With DFT-PBEsol, we obtain for BiIn2SbSe4 (P2/m, no. 10) (+1.6% (001) biaxial strain) a lowest Γ-point phonon frequency excluding acoustic modes (imaginary reported as negative) of 30.24 cm^-1.
With hybrid DFT (HSE06), we obtain for Ti2CO (P4/mmm, no. 123) a lowest Γ-point phonon frequency excluding acoustic modes (imaginary reported as negative) of 251.8 cm^-1.